r²SCAN+rVV10//rev-vdW-DF2 run on reaction Ru(PhEt)(chd)(g) → Ru(s) + cyclo[C(CHCH2)CHCHCHCHCH](g) + C6H6(g) + 2 H2(g), PhEt: ethylbenzene, chd: 1,3-cyclohexadiene (remark: this method missed its lab check, putting depositions too far uphill) finished: reaction energy (electronic) = 0.73 eV, reaction Gibbs energy at 200 °C with all gaseous species at partial pressures of 1 bar = -1.82 eV, reaction Gibbs energy at 300 °C with all gaseous species at partial pressures of 1 bar = -2.26 eV, reaction Gibbs energy at 400 °C with all gaseous species at partial pressures of 1 bar = -2.69 eV
RPBE//rev-vdW-DF2 run on molybdenum film growth reaction MoBr4(g) + 2 CH3CH(CH3)OH(g) → Mo(s) + 2 CH3C(CH3)O(g) + 4 HBr(g) (remark: this method missed its lab check, putting depositions too far uphill) finished: reaction energy (electronic) = 2.22 eV, reaction Gibbs energy at 200 °C with all gaseous species at partial pressures of 1 bar = -0.31 eV, reaction Gibbs energy at 300 °C with all gaseous species at partial pressures of 1 bar = -0.73 eV, reaction Gibbs energy at 400 °C with all gaseous species at partial pressures of 1 bar = -1.15 eV